Simulation summary

- MoSeTe [P-6m2], P-6m2 chemical order, 7% hetero-pairs: DFT-LDA (remark: doubtful: it includes the strain energy of another functional's geometry) E_rel (reference: P-6m2 ordering, 0% unlike pairs) 0.384 meV atom⁻¹